Calculated properties

1. ZnBe3Te4 in I-42m: r2SCAN+rVV10 bulk elastic modulus 59 GPa
2. BaSr8La3O12 in P4/mmm: r²SCAN bulk elastic modulus 102 GPa
3. CsTiO(NO3)3 in P21: r2SCAN+rVV10 bulk elastic modulus 15 GPa
4. MgGa2S4 in Fd-3m: r2SCAN+rVV10 bulk elastic modulus 84 GPa
5. LiMnSe2 in P-3m1: r²SCAN bulk elastic modulus 49 GPa
6. Ti3VRu in R3m, no. 160: r²SCAN bulk elastic modulus 155 GPa
7. LiIn4P3TeS in Imm2, no. 44: r2SCAN+rVV10 bulk elastic modulus 51 GPa
8. Nb2CSe2 in P-3m1, no. 164: r2SCAN+D4 bulk elastic modulus 65 GPa